- NiGe2 (Cmce), dilute Ga solute: r²SCAN (remark: it replaces Ge; with a chemical potential of 0.0 eV for the replaced atom) solution energy E_sol (elemental solute reference) -0.58 eV
- AlB2-type MnB2 (P6/mmm), dilute O solute on B's site: r²SCAN (remark: with a chemical potential of -0.08 eV for the replaced atom) solution energy E_sol (elemental solute reference) 1.07 eV